We ran optB86b-vdW on Ca2MnO3Br [P4/nmm] (remark: not the ground state; doubtful: it includes the strain energy of another functional's geometry) and found that its formation energy per atom is -2.6 eV atom⁻¹.
When Mg$_2$Hg$_3$Zn$_2$Te$_7$ [R3m, No. 160] is calculated with SevenNet-0 (machine-learned potential), the formation energy per atom is -0.5 eV atom⁻¹.
When Ni$_4$VSi$_3$ [Cmm2, No. 35] is calculated with MACE-MPA-0 (machine-learned potential), the formation energy per atom is -0.4 eV atom⁻¹.
When Ti$_3$Pt$_2$NiSi$_3$ [P3m1, No. 156] is calculated with GGA-PBEsol, the formation energy per atom is -0.9 eV atom⁻¹.
When Ru$_2$V$_2$CN$_3$ [Cmmm, No. 65] is calculated with GGA-PBEsol, the formation energy per atom is -0.1 eV atom⁻¹.
We ran GGA-PBEsol on Mg$_2$STe [Pmc2$_1$, No. 26] and found that its formation energy per atom is -1.1 eV atom⁻¹.
We ran rev-vdW-DF2 on MgSn$_2$ZnO$_4$ [Pmm2, No. 25] and found that its formation energy per atom is -1.6 eV atom⁻¹.
We ran optPBE-vdW on MnPtBi$_2$O$_8$ [Cmmm, No. 65] (remark: doubtful: it includes the strain energy of another functional's geometry) and found that its formation energy per atom is -1.1 eV atom⁻¹.
When MgAu2In [Fm-3m] is calculated with TM, the formation energy per atom is -0.4 eV atom⁻¹.
We ran SevenNet-l3i5 (machine-learned potential) on Ta$_2$SnS$_6$ [P$\bar{1}$, No. 2] (remark: doubtful: it includes the strain energy of another functional's geometry) and found that its formation energy per atom is -0.7 eV atom⁻¹.
We ran GGA-PBEsol on NbMnRhAl [F-43m] and found that its formation energy per atom is -0.5 eV atom⁻¹.
When Sn3TiSSe7 [Cm] is calculated with r2SCAN+rVV10, the formation energy per atom is -0.6 eV atom⁻¹.
We ran HSE on HgSb2 [P-3m1] (remark: doubtful: it includes the strain energy of another functional's geometry) and found that its formation energy per atom is 0.0 eV atom⁻¹.
When CdPbF$_6$ [R$\bar{3}$, No. 148] is calculated with r2SCAN+D3(BJ), the formation energy per atom is -2.2 eV atom⁻¹.
We ran PET-OMat-S (machine-learned potential) on TiFe$_2$Si [Fm$\bar{3}$m, No. 225] and found that its formation energy per atom is -0.7 eV atom⁻¹.
We ran r²SCAN on LiBGeS$_4$ [I$\bar{4}$, No. 82] (ordered, space group I$\bar{4}$, 78% unlike pairs) and found that its formation energy per atom is -0.7 eV atom⁻¹.